Computed values

Compound; Case; Functional; Remark; Highest occupied level relative to that of the polar Pca2_1 phase, aligned at the anions [eV]; E_CBM − E_CBM(polar Pca21 phase), aligned at the anions [eV]
La-doped m-ZrO₂ (space group P21/c), 6.25 cat.% La, with 1.56% compensating and 3.12% uncompensated vacancies on the O sites; zero stress, one Zr₃₀La₂O₆₁ special quasirandom structure (SQS); HSE06 on r2SCAN+rVV10 geometries; not checked against measurements; -0.05; 0.16